r2SCAN gives TlFeS2 (space group C2/m, monoclinic) (remark: not the ground state; doubtful) an average nearest-neighbor distance around Tl (CN = 6) of 3.224 Å. r2SCAN predicts that Cs3Tl2InO6 (space group C2/m, monoclinic) has an average nearest-neighbor distance around Tl (CN = 6) of 2.352 Å and an average nearest-neighbor distance around In (CN = 6) of 2.253 Å. r2SCAN predicts that Tl2In3Br3I2 (space group C2/m) has an average nearest-neighbor distance around Tl (CN = 6) of 3.410 Å and an average nearest-neighbor distance around In (CN = 6) of 3.429 Å.